Computed values

When Bi substituting for As (site 1 of 3) in La2RhCo3As4 [C222] (1 in 12) is calculated with SevenNet-l3i5 (machine-learned potential), the substitution energy is 1.83 eV.
When CoGeNiZn(110) surface [F$\bar{4}$3m] (4.0 Å thick film) is calculated with r2SCAN+rVV10, the work function is 4.59 eV.
When Mn incorporated on the Cr sublattice in AlCr$_4$W [F$\bar{4}$3m] (1/16 substitution) is calculated with r²SCAN, the density of states within about 0.4 eV of the Fermi level is 0.669 states/eV per atom.
We ran HSE on the (111) surface of IrRh3 [Pm-3m] (8.8 Å film) and found that its work function is 5.17 eV.
We ran HSE on Hf$_5$TiZr$_3$ [P$\bar{6}$2m] and found that its volume is 21.9 Å³ per atom.
When W incorporated on the Hf sublattice in dihafnium silicide [I4/mcm] (1/16 substitution) is calculated with MS1 (remark: doubtful: it includes the strain energy of another functional's geometry), the substitution energy is 0.97 eV.
We ran GGA-PBEsol on the (001) surface of CdHg2SeO6 [P-1] (13.9 Å film) and found that its electron affinity is 6.10 eV.
We ran GGA-PBEsol on AgCo3CuAl3 [P4mm] and found that its net magnetic moment is 0.44 μB per atom.